bare monoclinic ZrO2(-111), ordered monolayer of the sulfonic acid C6H6O3S (R-SO3H → RSO3* + H*, R = phenyl, H* on a surface anion), 4.51 molecules per nm², 2 per cell by BEEF-vdW on rev-vdW-DF2 geometries (remark: not checked against measurements) => reaction energy per molecule (from the uncoated surface and the gas, negative if favourable) -1.88 eV
a 4-atom Bi cluster on bare wurtzite ZnO(10-10), lowest form found, unreacted with the surface by PBEsol (remark: the same calculation in r2SCAN+rVV10 missed its lab check) => binding energy per atom against isolated adatoms (positive if bound) 1.12 eV, energy to detach one atom as an isolated adatom 1.73 eV, binding energy per atom against free atoms (positive if bound) 2.77 eV, energy to split into adsorbed clusters of 2 and 2 atoms 1.11 eV
product complex for WF6 + Si(OH)(OSiH3)3 → W(OH)F5 + SiF(OSiH3)3 in the gas phase, singlet; second reactant: a molecular model of a lone silanol; surface modeled: silica by PW6B95-D3(BJ)//ωB97X-D3(BJ) (remark: not checked against measurements) => enthalpy at 298 K relative to the separated reactants -74.7 kJ/mol
amorphous InGaZnO_x (In/Ga/Zn molar ratio 10/1/1), O atom (bonded to 3 In and 1 Zn; 3.49 Å from the defect) at interstitial H (charge +1; as a hydroxyl; nearest metals Zn at 2.5 Å, In at 2.8 Å, In at 2.9 Å, In at 2.9 Å and In at 3.0 Å) by LAK on r2SCAN geometries (remark: such values missed their lab check; a learned potential made the glass) => quadrupole coupling C_Q of ¹⁷O 3.14 MHz
indium zinc oxide (amorphous, 1 In per 5 Zn), O atom (bonded to 1 In and 3 Zn; 3.29 Å from the defect) at interstitial H (charge -1; as a hydroxyl; nearest metals Zn at 2.4 Å, Zn at 2.5 Å, Zn at 2.7 Å, Zn at 2.8 Å and Zn at 2.8 Å) by r2SCAN (remark: such values missed their lab check; a learned potential made the glass; it may ionize in a larger cell; metals trap two of the electrons, and in HSE06 such forms are almost never as stable as charge +1) => quadrupole coupling C_Q of ¹⁷O -1.92 MHz, field-gradient asymmetry η 0.73
w-aluminium nitride, germanium substitutional on aluminum neighboring a zinc substitutional on aluminum, charge -1, spin 1/2, about C1 symmetry, nucleus: N with 3 Al at 1.87 to 1.89 Å and 1 Ge at 1.99 Å, 1.99 Å from the atom with the most spin by r2SCAN on HSE06 geometries (remark: this charge is never the stable one; in a test radical the isotropic part was over 25% off the all-electron value) => isotropic ¹⁴N hyperfine coupling a 79.4 MHz, axial ¹⁴N hyperfine coupling b (A∥ = a + 2b) 6.64 MHz
Os (P63/mmc), Cr migration by the vacancy mechanism, on Os's site, paired with a vacancy of Os by optB86b-vdW on r2SCAN geometries (remark: the same calculation in r2SCAN missed its lab check on differences between solutes) => activation energy of diffusion with equilibrium vacancies 6.25 eV, activation energy of diffusion at a fixed vacancy concentration 2.94 eV
amorphous In-Ga-Zn oxide (In:Ga:Zn = 1:1:4), O atom (bonded to 1 Ga and 2 Zn; to 1 Ga and 3 Zn without the defect; 3.79 Å from the defect) at interstitial H (charge -1; as a hydroxyl; nearest metals Ga at 2.5 Å, Zn at 2.6 Å, Zn at 2.6 Å, Zn at 2.9 Å and Ga at 2.9 Å) by r2SCAN (remark: not checked against measurements; a learned potential made the glass; it may ionize in a larger cell; metals trap two of the electrons, and in HSE06 such forms are almost never as stable as charge +1; without the cell's charged background, about 0.2 eV higher per unit of positive charge; with the core hole its sign may differ) => initial-state O 1s binding-energy shift (relative to its element's mean in the defect-free film) -0.20 eV, initial-state O 1s binding-energy shift (relative to the same atom without the defect) -0.12 eV
amorphous InGaZnO4 (cooled at 270 K/ps), In atom (neighbours O at 2.07, 2.16, 2.18, 2.33 and 2.34 Å; H at 1.88 Å; nearest metal Ga at 2.96 Å; 1.88 Å from the defect) at an O vacancy holding one H (charge 0; as H on metal; the missing O was bonded to 2 In and 1 Ga; nearest metals In at 2.0 Å, In at 2.1 Å, Ga at 2.2 Å, Ga at 3.4 Å and In at 3.5 Å) by LAK on r2SCAN geometries (remark: a learned potential made the glass; the structure isn't a minimum in HSE06; this form is never the stable one in HSE06) => net s spin on the atom (in its PAW sphere) 0.028 electrons, net p spin on the atom (in its PAW sphere) 0.037 electrons, net d spin on the atom (in its PAW sphere) 0.008 electrons
hexagonal lanthanum sesquioxide, zinc substitutional on lanthanum, charge +1, spin 1, about Cs symmetry, nucleus: O with 5 La at 2.70 to 2.78 Å and 4 O at 2.95 to 3.11 Å, with the most spin, mean of 2 alike by HSE06 (remark: a lower, rearranged state exists) => net p spin on the atom (in its PAW sphere) 0.692 electrons
Si-doped γ-InSe (space group R3m), 3.12% Si on the In sublattice, 5.3×10²⁰ cm⁻³, bulk layered crystal, periodic neutral dopants, site beside 3 Se and 1 In (upper half of its layer, along z), undoped r2SCAN+rVV10 lattice, site symmetry 3m, no SOC by HSE06 on r2SCAN+rVV10 geometries (remark: not checked against measurements; another form is close in energy, and other methods may prefer it) => number of free electrons per dopant 1
Mo3Si (Pm-3n), Bi migration by the vacancy mechanism, on Mo's site, paired with a vacancy of Mo by optB86b-vdW on r2SCAN geometries (remark: not checked against measurements) => solute-vacancy binding energy (positive if they attract) 2.19 eV
amorphous In-Ga-Zn oxide (In:Ga:Zn = 2:1:2), O atom (neighbours In at 2.06 Å (which has 6 O), In at 2.08 Å (5 O), Zn at 2.09 Å (5 O), Zn at 2.20 Å (5 O)), defect-free, quenched sample 5, 1 eV broadening, energy scale calibrated to ZnO's measured peak by LAK with a full core hole on r2SCAN geometries (remark: such values missed their lab check; a learned potential made the glass) => onset of the O K-edge absorption (where the cross-section reaches 0.25 Mb) 531.38 eV, centroid of the O K-edge absorption (over 528 to 548 eV) 538.49 eV, peak energy of the O K-edge absorption (1st of 3 peaks) 534.6 eV, peak energy of the O K-edge absorption (2nd of 3 peaks) 537.9 eV, peak energy of the O K-edge absorption (3rd of 3 peaks) 540.6 eV
rock salt ZnO with Na on 8.33% of the cation sites and In on 8.33% of the cation sites, stress-free, one quasi-random Zn40Na4In4O48 cell by HSE06 on r2SCAN+rVV10 geometries (remark: not checked against measurements) => highest filled level relative to the wurtzite phase's (aligned at the anions) -0.14 eV, lowest empty level relative to the wurtzite phase's (aligned at the anions) 0.46 eV
diamond cubic elemental silicon (Fd-3m), substitutional aluminum neighboring substitutional selenium, N↑ − N↓ equivalent to 0 μB at q = +1 and 1 μB at q = 0 by HSE06 => transition level above valence band (+1/0) 0.93 eV, transition level below conduction band (+1/0) 0.21 eV
transition state of the gas-phase protolysis Pt(MeCp)(CH3)3 + CH3CH2OH → Pt(CH3CH2O)(MeCp)(CH3)2 + CH4, S = 0 pathway by ωB97X-D3(BJ) => magnitude of the imaginary frequency 1334 cm-1, total Hirshfeld charge on the first reactant's atoms 0.18 e